At the hybrid DFT (HSE06) level, Na2Mg3Mo4O16 (P1) shows a calculated VBM–CBM gap of 5.24 eV.
At the DD-r2SCANH level, NdScCl3 (C2/m) (remark: 4f levels left out) shows a calculated VBM–CBM gap of 1.22 eV.
At the r2SCAN+U level, Mg2MnF6 (P42/mnm) shows a calculated VBM–CBM gap of 4.29 eV.
When Cu2ZnSiS4 (Pmn21) is measured, the optical gap is 3.25 eV (orthorhombic wurtz-stannite, optical band edge). At the HSEsol level, wurtzite-stannite copper zinc silicon sulfide shows a calculated VBM–CBM gap of 2.67 eV.
At the DFT (r2SCAN) level, NbSi (Pnma) shows a calculated VBM–CBM gap of 0.00 eV.
According to r2SCAN+rVV10, CrOF (Pmmn) has a calculated VBM–CBM gap of 2.03 eV.
According to GW (G0W0@r2SCAN), monoclinic scandium oxyfluoride (P21/c) has a calculated VBM–CBM gap of 7.45 eV.
At the DFT (r2SCAN) level, AgCuGa2Se4 (I-4) shows a calculated VBM–CBM gap of 0.58 eV.
At the r2SCANh level, BaSrO2 (R-3m) shows a calculated VBM–CBM gap of 3.80 eV.
Experimentally, In2Te3 (high-temperature, sphalerite, F-43m) has a band gap of 1.04 eV (298 K). At the HSE06+D3 level, In2Te3 (P-3m1) shows a calculated VBM–CBM gap of 0.00 eV.
According to hybrid DFT (HSE06), ZnBe3Te4 (P-43m) has a calculated VBM–CBM gap of 2.70 eV.
Measurements on SnO2 (P42/mnm) find a band gap of 3.7 eV (n-type). At the DFT (r2SCAN) level, tin dioxide (P3121) shows a calculated VBM–CBM gap of 2.40 eV.